crystal & symmetry & method & result \\
\hline
C13H14BrNO2S2 & P-1 & r2SCAN+rVV10 & number of electrons in occupied 2p states per N atom 3.5; occupied N 2p band center relative to the valence band maximum -3.82 eV; number of electrons in occupied 3p states per S atom 3.9; occupied S 3p band center relative to the valence band maximum -3.15 eV; number of electrons in occupied 4p states per Br atom 5.0; occupied Br 4p band center relative to the valence band maximum -2.79 eV \\
PtMg2SrGe & I4mm & DFT (r2SCAN) & number of electrons in occupied 5d states per Pt atom 9.4; occupied Pt 5d band center relative to the Fermi level -3.03 eV; number of electrons in occupied 4s states per Ge atom 1.7; occupied Ge 4s band center relative to the Fermi level -8.22 eV; number of electrons in occupied 4p states per Ge atom 4.1; occupied Ge 4p band center relative to the Fermi level -1.99 eV \\
La2NiIn8 & P4/mmm & DFT (r2SCAN) & number of electrons in occupied 5d states per La atom 2.5; occupied La 5d band center relative to the Fermi level -2.28 eV; number of electrons in occupied 4f states per La atom 0.1; occupied La 4f band center relative to the Fermi level -1.20 eV; number of electrons in occupied 3d states per Ni atom 8.9; occupied Ni 3d band center relative to the Fermi level -1.86 eV \\
KCdScCl6 & P-31c & r2SCAN+rVV10 & number of electrons in occupied 3p states per K atom 6.0; occupied K 3p band center relative to the valence band maximum -10.93 eV; number of electrons in occupied 4d states per Cd atom 10; occupied Cd 4d band center relative to the valence band maximum -6.23 eV; number of electrons in occupied 3d states per Sc atom 1.5; number of electrons in occupied 3p states per Cl atom 5.6 \\
Y3O4Br & Cmcm & DFT (r2SCAN) & number of electrons in occupied 4d states per Y atom 1.2; occupied Y 4d band center relative to the valence band maximum -1.97 eV; number of electrons in occupied 2p states per O atom 4.9; occupied O 2p band center relative to the valence band maximum -1.39 eV; number of electrons in occupied 4p states per Br atom 5.4; occupied Br 4p band center relative to the valence band maximum -1.75 eV \\
BiFr3O4 & P-1 & r2SCAN+rVV10 & number of electrons in occupied 6s states per Bi atom 1.0; occupied Bi 6s band center relative to the valence band maximum -8.17 eV; number of electrons in occupied 6p states per Bi atom 1.2; occupied Bi 6p band center relative to the valence band maximum -2.91 eV; number of electrons in occupied 2p states per O atom 5.1; occupied O 2p band center relative to the valence band maximum -1.11 eV \\
Mo4GdC4 & I4/m & DFT (r2SCAN) & number of electrons in occupied 5d states per Gd atom 2.0; number of electrons in occupied 4f states per Gd atom 7.1; occupied Gd 4f band center relative to the Fermi level -5.06 eV; number of electrons in occupied 4d states per Mo atom 5.0; occupied Mo 4d band center relative to the Fermi level -3.69 eV; number of electrons in occupied 2p states per C atom 3.1 \\
Ga2Zn3Y & C2/m & DFT (r2SCAN) & number of electrons in occupied 4d states per Y atom 2.3; occupied Y 4d band center relative to the Fermi level -2.47 eV; number of electrons in occupied 3d states per Zn atom 10; occupied Zn 3d band center relative to the Fermi level -7.88 eV; number of electrons in occupied 4s states per Ga atom 1.3; occupied Ga 4s band center relative to the Fermi level -7.19 eV \\
In3PtNb12 & Pmmm & DFT (r2SCAN) & number of electrons in occupied 5p states per In atom 2.3; occupied In 5p band center relative to the Fermi level -2.68 eV \\
Al2Ag3La & P6/mmm & DFT (r2SCAN) & number of electrons in occupied 3p states per Al atom 2.4; occupied Al 3p band center relative to the Fermi level -3.02 eV \\
ordered Cs0.5Rb0.5SrBi & P4mm & r2SCAN+rVV10 & number of electrons in occupied 6p states per Bi atom 4.8; occupied Bi 6p band center relative to the valence band maximum -0.53 eV \\
NaFrH2 & P4/nmm & DFT (r2SCAN) & number of electrons in occupied 1s states per H atom 1.6; occupied H 1s band center relative to the valence band maximum -0.89 eV \\